| crystal | case | theory | result |
|---|---|---|---|
| gaseous CF2I | name: difluoroiodomethyl radical | ωB97M-V//ωB97X-D3(BJ) | weight of I-centered 5p orbitals in the relaxed anion's excess-electron orbital 81 %; weight of C-centered 2p orbitals in the relaxed anion's excess-electron orbital 10 %; weight of C-centered 2s orbitals in the relaxed anion's excess-electron orbital 4 %; weight of F-centered 2p orbitals in the relaxed anion's excess-electron orbital 4 %; rms radius of the anion orbital holding the extra electron after geometry relaxation 1.9 angstrom |
| gaseous GeCl2I2 | name: dichlorodiiodogermane | ωB97M-V//ωB97X-D3(BJ) | weight of I-centered 5p orbitals in the relaxed anion's excess-electron orbital 52 %; weight of Ge-centered 4s orbitals in the relaxed anion's excess-electron orbital 27 %; weight of Cl-centered 3p orbitals in the relaxed anion's excess-electron orbital 11 %; weight of Ge-centered 4p orbitals in the relaxed anion's excess-electron orbital 6 %; rms radius of the anion orbital holding the extra electron after geometry relaxation 2.7 angstrom |